DFT results

Ni$_3$PdCa$_2$As$_4$ [P$\bar{4}$m2] by DFT (PBEsol) → mean density of states in a window of roughly ±0.4 eV centred on E$_F$ 0.548 states/eV per atom
kesterite ZnCu$_2$GeTe$_4$, gallium atom occupying a copper lattice site (site 1 of 2), on 1 of 10 sublattice sites by optB88-vdW (remark: doubtful: it includes the strain energy of another functional's geometry) → substitution energy -0.03 eV
SrPdNiGa5 [Imm2], (010) surface, 10.7 Å film by HSE12s → mean density of states in a window of roughly ±0.2 eV centred on E$_F$ 0.385 states/eV per atom
CuMo$_4$Nb$_5$ [P4/mmm] by DFT (PBEsol) → elastic stiffness coefficient c$_{33}$ 339.8 GPa, elastic stiffness coefficient c$_{44}$ 65.75 GPa, Poisson's ratio (Hill) 0.338, polycrystalline longitudinal elastic wave velocity v$_l$ 5.858 km/s, polycrystalline transverse sound velocity 2.899 km/s, elastic-constant Debye temperature T$_D$ 384.6 K
Ni$_2$Pt$_3$PdFe$_3$ [Cm] by EAM (force field) → bulk modulus B$_0$ 191 GPa
Pd$_4$ScLa$_2$Sb$_3$ [C222], potassium atom occupying a lanthanum lattice site, on 1 of 6 sublattice sites by PET-MAD-S 1.6 (machine-learned potential) → substitution energy 2.06 eV
PdNb2Te6 [C2/m] by rev-vdW-DF2 (remark: doubtful: it includes the strain energy of another functional's geometry) → formation energy per atom -0.34 eV/atom
Cd$_3$BeTe$_4$ [P$\bar{4}$3m], gallium atom occupying a cadmium lattice site, on 1 of 12 sublattice sites by DFT (r2SCAN) → lattice constant a 6.328 angstrom, mean dopant–neighbour distance over the 4 closest atoms 2.800 angstrom, volume change per atom -0.041 %
SiC [P3m1], cobalt atom occupying a silicon lattice site (site 4 of 5), on 1 of 20 sublattice sites by hybrid DFT (HSE06) → net spin magnetisation per cell 1 Bohr magnetons, maximum local spin moment 1.688 Bohr magnetons
C15 Ir$_2$Yb by rSCAN → mean density of states in a window of roughly ±0.4 eV centred on E$_F$ 0.807 states/eV per atom
InAgGeS4 [I-4], P dopant on a S site (P_S), substituted fraction x = 1/20 by r2SCAN+D3(BJ)-ATM (remark: doubtful: it includes the strain energy of another functional's geometry) → substitution energy 1.94 eV
ordered MgSe$_{0.5}$Te$_{0.5}$ [P4/mmm], (110) facet, film 14.3 angstroms in thickness by HSEsol → computed VBM–CBM gap 1.72 eV
Cu$_2$Ag$_7$ [C2/m], neutral missing silver atom (site 4 of 4), 27-atom simulation cell, Cu-rich chemical potentials by DFT (LDA) (remark: doubtful: it includes the strain energy of another functional's geometry) → E$_f$ 1.50 eV
Y3Sn2Ge2 [Cmcm] by DFT (PBEsol) → formation energy per atom -0.83 eV/atom
PtTa2Se6 [C2/m] by rVV10 (remark: without LO-TO splitting) → top zone-centre optical mode 241 cm-1
Pt$_2$MnSc [I4/mmm], (100) facet, film 8.2 angstroms in thickness by r2SCAN+rVV10 → mean density of states in a window of roughly ±0.2 eV centred on E$_F$ 0.540 states/eV per atom, spin polarisation in the vicinity of the Fermi level -4.81 %, maximum local spin moment 4.511 Bohr magnetons